When RbCmTe$_{4}$ (P4/nbm) is calculated with r²SCAN+rVV10, the distance to the next valence band of its spin is 0.56 eV.

We ran DFT-r2SCAN on ErCrO$_{4}$(OH) (P2$_{1}$/c) and found that its volume is 11.6 Å³ per atom.

We ran r²SCAN shifted to the HSE06 gap on Na2Nb2(P2O7)3 (P63/m) and found that its refractive index at 589 nm (across c) is 1.74 and its refractive index at 589 nm (along c) is 1.67.

We ran DFT-r2SCAN on Rb4Ag2SbAs (Amm2) and found that its r2SCAN gap without the coupling is 1.50 eV.